First-principles data

Calculations on the neutral H_i defect in ordered PbSnSe0.5Te1.5 (R-3m) (32-atom supercell, elemental reference states) with PET-MAD-S 1.6 (machine-learned potential) yield a formation energy E_f of 1.10 eV. With MACE-MPA-0 (machine-learned potential), we obtain for IrCuZnGa intermetallic (I-4m2) a wavenumber of the lowest-lying optical phonon at the Brillouin zone centre (negative if imaginary) of 69.77 cm^-1. With HISS, we obtain for a two-dimensional (2D) nanosheet of NbWS3Se (Pm) (1 monolayer) an electronic density of states near the Fermi level (within about 0.2 eV) of 0.292 states/eV per atom. Calculations on the Sb_Sn defect in rubidium tin chloride RbSn2Cl5 (Fmmm) (1-in-8 replacement) with DFT (r2SCAN) (remark: doubtful: two programs disagree under PBEsol) yield a net spin magnetization integrated over the cell of 1.001 μB and a highest spin moment of any atom of 0.391 μB. Calculations on ScNiZn4 (Pmma) with N12 yield an electronic density of states near the Fermi level (within about 0.4 eV) of 0.513 states/eV per atom. With v2-sregTM, we obtain for the (10-11) surface of LaY4Al2 intermetallic (R-3m) (13.5 Å thick film) an electronic density of states near the Fermi level (within about 0.2 eV) of 1.403 states/eV per atom. Calculations on the neutral V_O defect (site 1 of 3) in CaCoS2O8 (C2/m) (36-atom supercell) with PBEsol+DMFT yield a highest long-lived on-site d-electron moment in the paramagnetic (PM) phase of 2.890 μB and a largest instantaneous d-shell magnetic moment of 2.910 μB. With DFT (r2SCAN), we obtain for the (11-20) surface of SnSi8C (R3m) (7.5 Å film) a work function of 5.09 eV. With hybrid DFT (HSE06), we obtain for the Se_S defect (site 2 of 2) in ordered AgAlS1.5Te0.5 (C2) (8.33% Se substitution) a theoretical largest spacing between adjacent energy levels near the Fermi level of 2.544 eV and a theoretical highest occupied to lowest unoccupied eigenvalue gap of 2.544 eV. Calculations on the Al_In defect in U2Ni2In intermetallic (P4/mbm) (1-in-6 replacement) with DFT (r2SCAN) yield an electronic density of states near the Fermi level (within about 0.4 eV) of 1.288 states/eV per atom, a net spin magnetization integrated over the cell of 23.4 μB and a highest spin moment of any atom of 1.979 μB. Calculations on the Si_N defect (site 2 of 4) in AlB2N2P (P3m1) (6.25% Si substitution) with r2SCAN+rVV10 yield a unit-cell parameter a of 2.681 angstrom, a c of 19.98 angstrom, a mean dopant-site bond length (CN = 3) of 1.974 angstrom and a change in average atomic volume of -0.098 %. Calculations on the S_O defect (next to 6 Ba) in barium nickel oxide Ba3NiO4 (R-3c) (1-in-16 replacement) with DFT (PBEsol) yield an energy of substitution of 2.21 eV. Calculations on the (10-11) surface of calcium titanium oxide (R-3) (8.7 Å thick film) with PET-OMAD-S (machine-learned potential) yield a surface energy σ of 0.98 J m-2. Calculations on the (001) surface of sodium tin selenide Na4SnSe4 (P-42_1c) (14.5 Å thick film) with hybrid DFT (HSE06) yield an IP of 6.28 eV. Calculations on the (010) surface of Cu2HgGeSSe3 (Cm) (8.0 Å thick film) with DFT (r2SCAN) yield a conduction band minimum below the vacuum level of 4.47 eV. With AM05, we obtain for Au2CuAg5 intermetallic (I4/mmm) (remark: doubtful: it includes the strain energy of another functional's geometry) a heat of formation of 0.00 eV per atom.